{"formula": "surface-hydroxylated (0001) α-Al2O3 (areal density of bridging OH = 15.3 nm⁻²)", "case": "F atom (in C5HF6O2, which has no bond to the surface; bonded to C; one of 6 alike) of reacted hexafluoroacetylacetone (enol) (split into C5HF6O2 (with no bond to the surface) and H (on O)), coverage 0.73 per nm²", "xc": "HSE06 ΔSCF on r2SCAN+rVV10 geometries", "remark": "not checked against measurements; other products may be lower", "core-level F 1s binding-energy shift relative to F bonded to C in gaseous Hhfac, a mean over 6 such atoms [eV]": -1.98}
{"formula": "gaseous SiH(OH)2", "case": "name: hydridodihydroxosilicon", "xc": "G0W0@ωB97X-D3(BJ)//ωB97X-D3(BJ)", "remark": "not checked against measurements", "binding energy of the occupied level numbered 1 from the HOMO, degenerate sets counted once [eV]": 8.4, "binding energy of the occupied level numbered 2 from the HOMO, degenerate sets counted once [eV]": 12.4, "binding energy of the occupied level numbered 3 from the HOMO, degenerate sets counted once [eV]": 12.7, "binding energy of the occupied level numbered 4 from the HOMO, degenerate sets counted once [eV]": 13.1, "binding energy of the occupied level numbered 5 from the HOMO, degenerate sets counted once [eV]": 13.2, "binding energy of the occupied level numbered 6 from the HOMO, degenerate sets counted once [eV]": 13.7}
{"formula": "bixbyite Y2O3(111) with 3.1 bridging OH nm⁻², after Br substitution of 3.1 OH nm⁻²", "case": "removal of one surface atom as YBr3(g), 1.94 nm² cell", "xc": "r2SCAN+rVV10", "remark": "not checked against measurements; an upper bound", "E_removal (easiest site found, any ligands from the surface) [eV]": 8.45}
{"formula": "wurtzite aluminum nitride", "case": "Tc_Al center, net spin 0 μB at charge 0 and 1 μB at charge -1, in a metastable form at charge -1", "xc": "hybrid DFT (HSE06)", "acceptor ionization energy (0/−) [eV]": 4.31, "E_c − ε(0/−) [eV]": 1.28}
{"formula": "anatase TiO2", "sg": "I41/amd", "case": "Sn on Ti's site, net spin 1 μB at charge +1 and 0 μB at charge 0", "xc": "DFT (r2SCAN)", "remark": "one charge would lose its carrier to a band; such energies were too low in their lab check", "E_em^vert (e⁻ capture, initial q = +1) [eV]": 1.59}
{"formula": "ZrSSe-over-HfSe2 heterostructure (S-Zr-Se upward) with a top-layer displacement of 5/12 along the long cell diagonal relative to AbC CaB stacking", "case": "sites lettered from the bottom, anions in capitals, strained to a common lattice, AbC AbC is at 1/3", "xc": "r2SCAN+rVV10", "remark": "not checked against measurements", "relative stacking energy (AbC AbC taken as zero) [meV per unit cell]": 11.66, "interlayer distance between facing atomic planes [Å]": 3.133, "dipole potential step (upper vacuum relative to lower vacuum) [mV]": -85.2}
{"formula": "m-hafnia", "case": "F_i–Nb_Hf complex, charge -1, spin 1/2, about C1 symmetry, nucleus: O with 1 Nb at 2.04 Å, 2 Hf at 2.09 to 2.15 Å and 1 F at 2.26 Å, 2.04 Å from the atom with the most spin", "xc": "DD-PBE0 on HSE06 geometries", "a_iso(¹⁷O) [MHz]": 1.03, "anisotropic part b of the ¹⁷O hyperfine interaction (A∥ = a_iso + 2b) [MHz]": -4.30, "eQV_zz/h at the ¹⁷O nucleus [MHz]": 3.37, "Voronoi spin population of the atom [electrons]": 0.024}
{"formula": "amorphous HfO2 film on amorphous InGaZn4O7", "case": "added N atom (bonded to 1 O at 1.36 Å, 1 Ga at 1.96 Å and 1 Hf at 2.31 Å; 0.6 Å into the amorphous HfO2 from the interface) at an O vacancy with added N (charge +2; spin moment 1 μB; 0.6 Å into the amorphous HfO2 from the interface) in a stack", "xc": "hybrid DFT (HSE06)", "remark": "one small model of the interface; includes a wider rearrangement of the stack", "ground-state IAO charge of N [e]": -0.31}
{"formula": "α-AlF3(01-12) plus one AlF3 unit", "case": "reaction Al(CH3COO)2* + F* → AlF(CH3COO)2(g) at the added Al atom (originally bonded to 5 F), 1.92 nm² cell", "xc": "r2SCAN+rVV10", "remark": "not checked against measurements", "desorption energy (E_des) of the etch product [eV]": 4.44}
{"formula": "monoclinic ZrO2", "sg": "P21/c", "case": "Y on Zr's site next to a vacancy of O, charge -1, on the O site with 3 Zr at 2.05 to 2.16 Å, atom: Zr with 6 O at 2.05 to 2.31 Å, 2.0 Å from the defect", "xc": "PBEsol ΔSCF on r2SCAN geometries", "remark": "such values missed their lab check, which had only other elements", "Zr 3d binding energy shift with respect to the pristine bulk [eV]": -1.11}
{"formula": "orthorhombic antimony triselenide", "case": "Ni_i center", "xc": "G0W0 from r2SCAN + r2SCAN+rVV10 relaxation energies", "remark": "a lower state may be missing; less sure for a partly filled d or f shell; not converged with the cell's size; not checked against measurements", "ε(+/0) − E_v [eV]": 0.72}
{"formula": "vapor-phase oxidative addition (OA) step CoH(PF3)3 + Si2H6 → CoH(SiH3)2(PF3)3", "xc": "transition-state theory with Eckart tunneling on ωB97M-V//ωB97X-D3(BJ)", "remark": "this method missed its lab check on rates; overstated, as the saddle lies below the reactants; may be far slower at low pressure", "log10 of the fraction of collisions leading to reaction at 100 °C (high-pressure limit)": -3.2, "log10 of the fraction of collisions leading to reaction at 200 °C (high-pressure limit)": -3.8, "log10 of the fraction of collisions leading to reaction at 300 °C (high-pressure limit)": -4.1, "log10 of the fraction of collisions leading to reaction at 400 °C (high-pressure limit)": -4.4}
{"formula": "N_2O≡Si• dangling bond with added S, near the Si4O5N2/Si(001) interface", "case": "4.1 Å into the amorphous Si4O5N2 from interface 1", "xc": "HISS", "remark": "one site in one model; the site was built around H, so may be tight; a lower structure may be missing; the passivant also bonds to other atoms; its rebonding leaves an atom further out short of a bond; not checked against measurements", "detachment energy of sulfur as a free atom, with the charge state staying at +1 [eV]": 2.47, "energy gained on binding a free sulfur atom when the Fermi level lies at the valence band maximum of silicon [eV]": 2.47}
{"formula": "α-quartz SiO2", "sg": "P3221", "case": "C on O's site next to a vacancy of O, net spin 0 μB at charge +2 and 1 μB at charge +1", "xc": "hybrid DFT (HSE06)", "remark": "an unsure charge correction", "ε(2+/+) − E_v [eV]": 1.08, "E_c − ε(2+/+) [eV]": 6.75}
{"formula": "4H-silicon carbide", "case": "S_C–B_C complex, 4H polytype, charge 0, spin 1/2, on the hexagonal site of C and the quasi-cubic site of C, about C1 symmetry, nucleus: S with 4 Si at 2.16 to 2.28 Å, part of the defect, 2.28 Å from the atom with the most spin", "xc": "r2SCAN on HSE06 geometries", "remark": "probably depends on the cell's size; the isotropic part lacks core polarization", "³³S hfcc a_iso [MHz]": 47.9, "dipolar part T of the ³³S hyperfine tensor (A∥ = A_iso + 2T) [MHz]": 1.64}
{"formula": "anatase polymorph of TiO2 with 1 Be and 2 Sb incorporated substitutionally at Ti sites for every 16 formula units", "case": "lowest arrangement found, stress-free, space group P1, the ideal anatase cell's axes a ≤ b, single domain at 0 K and fixed strain", "xc": "DFT-LDA", "remark": "the same calculation in r2SCAN+rVV10 missed its lab check; the cell is polar, so this may be a frozen ferroelectric's response", "secant permittivity along a between ±1 MV/cm": 43.3, "induced polarization P_ind (1 MV/cm, E ∥ a, stiffer sense) [μC/cm2]": 3.72, "energy-storage density W at E = 1 MV/cm (E ∥ a, stiffer sense) [J/cm³]": 1.84, "P_ind at 1 MV/cm along the more polarizable of +a and −a [μC/cm2]": 3.77, "capacitive energy density at an a-axis electric field of 1 MV/cm with the softer polarity [J/cm³]": 1.86}
{"formula": "wurtzite gallium(III) nitride", "case": "N_i–N_i complex, charge 0, C1 symmetry, local vibrational mode: the 2nd highest of 7 found about its light atoms, mainly a stretch of N-N", "xc": "DFT (r2SCAN)", "harmonic wavenumber shift Δν for double ¹⁵N-for-¹⁴N substitution of the defect's two nitrogen atoms [cm^-1]": -21.6, "change in harmonic vibrational wavenumber when one ¹⁴N lying 1.36 Å from the defect's nitrogen is replaced by ¹⁵N [cm^-1]": -16.1}
{"formula": "beta-silicon nitride", "case": "P_i center, charge +2, 1 unpaired electron, no free-carrier scattering, 1e20 defects/cm³, averaged over directions", "xc": "HSE06 (partly with r2SCAN force constants) + T-matrix and Boltzmann transport", "remark": "the same calculation in r2SCAN missed its lab check on dopants that give free carriers; the defect's scattering is probably a little low; leaves out scattering by the defect's spin or reorientation; this method makes the pure crystal's conductivity far too high", "κ_ph at 300 K for a 20 nm phonon-boundary scattering length [W/(m K)]": 19.0, "κ_ph at 300 K for a 100 nm phonon-boundary scattering length [W/(m K)]": 38.4, "κ_ph at 300 K for a 1000 nm phonon-boundary scattering length [W/(m K)]": 67.0}
{"formula": "the gas-phase protolysis Ru(Me-amd)2(CO)2 + HI → Ru(Me-amd)I(CO)2 + HMe-amd", "case": "HMe-amd: N,N'-dimethylacetamidine, Me-amd: N,N'-dimethylacetamidinate", "xc": "r2SCAN-D4//ωB97X-D3(BJ) (ωB97X-V for some structures)", "remark": "the same calculation in ωB97M-V missed its lab check on transition metals' reaction enthalpies", "ΔH of reaction at 298 K [kJ/mol]": -8.1}
{"formula": "cleavage of the In–Sb bond by HF in water for the InCl2(H2O)-SbH2 cluster model of InSb", "case": "3 further explicit waters, etchant at 1 mol/L, an alternative to the lowest path found, a path on which the metal first binds the new group", "xc": "ωB97M-V/C-PCM//B3LYP-D4", "remark": "this method missed its lab check; the vibrations don't confirm a saddle; the metal has fewer neighbors than in many solids, so may react far more easily than its film; the metal may hold too few waters; ωB97M-V's barriers on metals are below measured ones", "ΔG‡ at 25 °C (maximum rise in G from the reactants or any prior minimum) [kJ/mol]": 100.7}
{"formula": "zinc-blende GaAs", "sg": "F-43m", "case": "S on As's site next to a vacancy of Ga, charge 0, spin 1, about Cs symmetry, nucleus: Ga with 4 As at 2.44 to 2.47 Å, 2.44 Å from the atom with the most spin, mean of 2 alike", "xc": "hybrid DFT (HSE06)", "remark": "the ground state is unsure", "Voronoi spin population of the atom [electrons]": 0.012, "s-orbital spin population in the atom's PAW sphere [electrons]": -0.003, "net p-electron spin within the atom's projector augmented-wave sphere [electrons]": 0.003, "d-orbital spin population in the atom's PAW sphere [electrons]": 0.007}
{"formula": "Cr at the bcc Mo Σ19 (116)[1-10] symmetric tilt boundary", "case": "substituting on the most compressed Mo site, one solute atom per 0.61 nm²", "xc": "DFT (r2SCAN)", "remark": "this method missed its lab check", "solute segregation energy, referenced to a substitutional site in bulk Mo (negative values favour segregation) [eV]": -0.95}
{"formula": "β-gallium(III) oxide", "case": "P_O center, on the O site with 3 Ga neighbours at a mean 1.91 Å, net spin 1 μB at charge +2 and 0 μB at charge +1, in a metastable form at charge +1", "xc": "HISS", "remark": "one charge is never the lowest (negative U); this method missed its lab check", "ε(2+/+) − E_v [eV]": 2.76, "E_c − ε(2+/+) [eV]": 2.63}
{"formula": "trigonal LN", "case": "Re_Li center, with the pure elements as reservoirs", "xc": "r2SCAN with HSE06 band edges", "remark": "not checked against measurements", "defect formation enthalpy with the Fermi energy at midgap [eV]": 1.19, "ground-state defect charge for E_F − E_V = E_g/2 [e]": 4}
{"formula": "an interstitial O2 molecule in amorphous In-Ga oxide (In:Ga = 3:1)", "xc": "DD-PBE0", "remark": "a learned potential made the glass; not checked against measurements, and a related check on crystals missed", "site-to-site spread (1σ) in the 0/-2 transition level for sites next to voids [eV]": 0.23, "site-to-site spread (1σ) in the 0/-1 transition level for sites next to voids [eV]": 0.40, "site-to-site spread (1σ) in the -1/-2 transition level for sites next to voids [eV]": 0.20}
{"formula": "a-In-Zn-O (cation ratio In:Zn = 1:5)", "case": "In atom (neighbours O at 2.06, 2.14, 2.14 and 2.27 Å; H at 1.81 Å; nearest metal Zn at 3.00 Å; 1.81 Å from the defect) at an O vacancy holding one H (charge 0; as H on metal; the missing O was bonded to 3 In; nearest metals In at 2.1 Å, In at 2.2 Å, In at 2.8 Å, In at 3.5 Å and Zn at 3.6 Å)", "xc": "LAK on r2SCAN geometries", "remark": "a learned potential made the glass; it may ionize in a larger cell; this form is never the stable one in HSE06", "s-orbital spin population in the atom's PAW sphere [electrons]": -0.002, "α minus β p-electron population in the atom's PAW sphere [electrons]": 0.003, "d-projected spin population within the atomic PAW sphere [electrons]": 0.003}
{"formula": "protonolysis reaction Mo(OH)Cl4(g) + H2O(g) → Mo(OH)2Cl3(g) + HCl(g)", "xc": "ωB97X-D3(BJ)", "molar activation entropy from infinitely separated reactants along the doublet reaction path at 1 bar and 298 K [J/(mol K)]": -161.2, "ZPE correction to the doublet barrier height measured from the isolated reactants [kJ/mol]": -1.9}
{"formula": "Sb-substituted 2H-MoTe2 (P63/mmc, 1% of Te replaced, N_Sb = 2.6×10²⁰ cm⁻³)", "case": "bulk layered crystal, periodic array of neutral dopants, at the undoped r2SCAN+rVV10 lattice, no spin-orbit coupling", "xc": "LAK on r2SCAN+rVV10 geometries", "remark": "not checked against measurements", "fraction of the conduction band edge state on antimony [%]": 0.1, "exchange splitting of the conduction band minimum (minority minus majority spin) [eV]": 0.001}
{"formula": "(111) face of bare silver", "case": "ordered monolayer of the alcohol C4H10O (R-OH → RO* + ½ H2, R = butyl)", "xc": "r2SCAN+rVV10 on rev-vdW-DF2 geometries", "remark": "not checked against measurements; a small difference, which magnifies errors", "reaction energy per additional molecule as coverage goes from 3.97 to 4.63 nm⁻² (negative if favourable) [eV]": -0.2, "reaction energy per additional molecule as coverage goes from 4.63 to 5.56 nm⁻² (negative if favourable) [eV]": 0.0}
{"formula": "the reaction Ni(iPr-dad)2(g) + 2 SiH3N(CH3)2(g) → NiSi2(s) + 2 iPr-dad(g) + 2 CH3CN(g) + 6 H2(g)", "case": "iPr-dad: 1,4-diisopropyl-1,4-diazabutadiene", "xc": "ωB97M-V with measured sublimation enthalpies and rev-vdW-DF2's formation energy of the solid", "remark": "this method missed its lab check", "ΔH_rxn(298 K) [eV]": 1.68}
{"formula": "second transition state in the aqueous cleavage of the Si-O bond of Si(OH)3-OSi(CH3)3 (a cluster model of a silylated oxide or low-k film) by HF with H3O⁺", "case": "3 further explicit waters, etchant at 1 mol/L, its parts already together, associative path; at this point: H transfer", "xc": "ωB97M-V/SMD//B3LYP-D4", "bond order (Wiberg) of the Si–O linkage to the departing fragment": 0.50, "intrinsic atomic orbital partial charge on the central silicon atom [e]": 1.94, "q_IAO(leaving O) [e]": -0.91}
{"formula": "Ni2Si", "sg": "Pnma", "case": "Ag migration by the vacancy mechanism, on Ni's site, paired with a vacancy of Ni, axes b < a < c, rich limits set by the pure elements or spontaneous vacancies, ignoring other compounds", "xc": "RPBE on r2SCAN geometries", "remark": "the same calculation in r2SCAN missed its lab check; diffusion in real samples may be far faster", "diffusion activation energy at the equilibrium vacancy concentration under Ni-rich conditions [eV]": 2.03, "diffusion activation energy at the equilibrium vacancy concentration under Si-rich conditions [eV]": 1.26}